DFT results

Q: What does ωB97M-V//ωB97X-D3(BJ) give for gaseous MoH2Cl3?
A: The spin multiplicity M of the ground electronic state is 2.

Q: What does DD-PBE0 on HSE06 geometries give for a N monovacancy paired with Cd at the Ga position in gallium(III) nitride (GaN) (charge +1, spin 1/2, about Cs symmetry, nucleus: Ga with 4 N at 1.93 to 1.99 Å, 5.16 Å from the atom with the most spin) (remark: this charge is never the stable one; rough, as it's sensitive to the k-mesh; the isotropic part lacks core polarization)?
A: The gallium-69 contact hyperfine constant is 23.6 MHz and the axial hyperfine coupling constant b of ⁶⁹Ga (with A∥ = a + 2b) is 1.54 MHz.

Q: What does r²SCAN give for Ta on Hf's site next to interstitial H in monoclinic HfO2 [P21/c] (net spin 1 μB at charge +1 and 0 μB at charge 0, in a metastable form at charge +1) (remark: one charge is never the lowest (negative U); one vibration describes it poorly; the host also self-traps holes; from an extrapolated curve; such barriers missed their lab check, and real ones can be far lower)?
A: The classical hole-capture energy barrier from the crossing of the configuration-coordinate curves, initial charge 0 is 0.02 eV and the Marcus activation energy for hole capture by the defect in charge state 0 is 0.02 eV.

Task: estimate the r2SCAN+rVV10 result for the band of the antisymmetric C-H stretch of CH3 bonded to C (4 modes per cell) at the reacting site after the step ZnEt* → Zn* + Et* (earlier: ZnEt2 dissociates at its bond to Et) on bare iridium (111) substrate (1.0 nm² per periodic cell) (remark: such values missed their lab check in r2SCAN+rVV10; noisy force constants; the product may have lower forms).
Answer: lower end of the band's harmonic frequency range 3010 cm-1 and maximum harmonic wavenumber among the band's modes 3029 cm-1